Computed values

Calculations on a near-interface V_C for SiO2 on polar-face 4H-SiC (model 3) (SiO2 on C-face 4H-SiC(000-1), interface 2, 0.7 Å deep in the 4H-SiC, site with 4 Si neighbours) with HISS (remark: one site in one model; one charge is only metastable; the defect moves or rebonds away from this site; includes a wider rearrangement of the stack; the same calculation in HSE06 missed its lab check) yield a transition level above valence band of 4H-SiC (+1/0) of -0.48 eV, a transition level above valence band of 4H-SiC (0/-1) of 5.89 eV and a transition level above valence band of 4H-SiC (0/-2) of 4.66 eV.